* aluminum nitride, Zr–N complex (Zr_Al–Nᵢ), charge -1, spin 1/2, about C1 symmetry, nucleus: Al with 5 N at 1.93 to 2.01 Å, 3.76 Å from the atom with the most spin: DD-PBE0 on HSE06 geometries (remark: this charge is never the stable one) ²⁷Al quadrupolar coupling constant 2.09 MHz, local spin population from Voronoi analysis 0.017 electrons
* α-aluminum oxide [R3̄c], Ca–Si complex (Ca_Al–Si_Al), charge +1, spin 1/2, about C1 symmetry, nucleus: Al with 6 O at 1.80 to 2.01 Å, 2.0 Å from the atom with the most spin: r2SCAN on HSE06 geometries ²⁷Al quadrupolar coupling constant -4.27 MHz, local spin population from Voronoi analysis -0.006 electrons